First-principles data

| Compound | Symmetry | Method | Hyperbolic window width [eV] | Mean imaginary part of the interband dielectric function from 800 to 2500 nm |
|---|---|---|---|---|
| Nb-Cr compound Nb2Cr | I4/mmm | DFT (r2SCAN) | 0.00 | 40 |
| Sc-Cu-Al compound Sc4Cu3Al | P4/mmm | DFT (r2SCAN) | 0.00 | 21 |
| La2Pd4ZnAl3 | P-4m2 | DFT (r2SCAN) | 0.00 | 41 |
| V4ZnC2As | P-6m2 | DFT (r2SCAN) | 0.00 | 43 |
| YSc2 | R-3m | DFT (r2SCAN) | 0.00 | 33 |
| Mg-Ga compound MgGa | C2/m | DFT (r2SCAN) | 0.00 | 65 |
| Hf-Ru-Rh compound Hf4RuRh3 | P4/mmm | DFT (r2SCAN) | 0.00 | 20 |
| Sr-Ag-Au compound Sr6AgAu5 | Cmmm | DFT (r2SCAN) | 0.00 | 4.8 |